Calculated properties

With HSE06, we obtain for MnAgIn2Te4 in I-42m, no. 121 (+3% (001) biaxial strain) a magnetic moment of 0.5 μB per atom.
With PBEsol, we obtain for ZrTi3Co2Ni2Ge4 in Pm, no. 6 (at a pressure of 3 GPa) a density of states within about 0.4 eV of the Fermi energy of 0.734 states/eV per atom.